Computed values

Q: What does r²SCAN give for Pb2BiTaO6 (P4/mmm, tetragonal)?
A: The density of states N(E) averaged over approximately EF ± 0.2 eV is 0.158 states/eV per atom.

Q: What does MACE-MPA-0 (machine-learned potential) give for MoCoSi2 (P4/mmm)?
A: The minimum optical phonon frequency ω_min at the Γ point (imaginary modes negative) is 98.42 cm⁻¹.